DFT-r2SCAN gives Sn(Cr) in trigonal CrTi2N3 [P-3m1, trigonal] (site fraction 1/4) a density of electronic states g(E) within roughly 0.4 eV on either side of the Fermi level of 0.335 states/eV per atom, a spin polarization around the Fermi energy of 0.33 %, a total spin moment ms of the cell of 7.875 μB and a maximum site-projected spin moment of 2.669 μB.
DFT-PBEsol gives neutral C(i) in cubic zirconium(III) nitride (32-atom simulation cell) a density of electronic states g(E) within roughly 0.4 eV on either side of the Fermi level of 0.294 states/eV per atom.
DFT-PBEsol predicts that B2 RuZr has a density of electronic states g(E) within roughly 0.4 eV on either side of the Fermi level of 0.360 states/eV per atom.
DFT-PBE predicts that neutral v(Y) in tetragonal yttrium tetraboride [P4/mbm, tetragonal] (40-atom simulation cell) has a density of electronic states g(E) within roughly 0.4 eV on either side of the Fermi level of 0.142 states/eV per atom.
MS2 predicts that Ta substituting for Sn in SnGe [R-3m] (1 in 14) (remark: doubtful) has a density of electronic states g(E) within roughly 0.4 eV on either side of the Fermi level of 0.209 states/eV per atom.
PW91 gives Sb substituting for Si in SrAlSi [P-6m2] (1 in 8) a density of electronic states g(E) within roughly 0.4 eV on either side of the Fermi level of 0.427 states/eV per atom.
DFT-PBEsol gives rock-salt hafnium(III) nitride [Fm-3m, cubic] a density of electronic states g(E) within roughly 0.4 eV on either side of the Fermi level of 0.295 states/eV per atom.
DFT-r2SCAN gives tetragonal FeLiP [P4/nmm, tetragonal] a density of electronic states g(E) within roughly 0.4 eV on either side of the Fermi level of 0.454 states/eV per atom.
vdW-DF-cx gives Al(Si) (next to 5 Si and 5 W) in orthorhombic W2GeSi3 [Aem2, orthorhombic] (5.56% Al-doped) a density of electronic states g(E) within roughly 0.4 eV on either side of the Fermi level of 0.167 states/eV per atom.
DFT-PBEsol gives a neutral Os vacancy in TiOsP [P31m] (27-atom cell) a density of electronic states g(E) within roughly 0.4 eV on either side of the Fermi level of 0.615 states/eV per atom.
DFT-r2SCAN gives Li(Ag) in L11 AgPt (6.25% Li-doped) a density of electronic states g(E) within roughly 0.4 eV on either side of the Fermi level of 0.441 states/eV per atom.
DFT (LDA) gives S substituting for N in TaMoN2 [P-3m1] (1 in 18) a density of electronic states g(E) within roughly 0.4 eV on either side of the Fermi level of 0.394 states/eV per atom.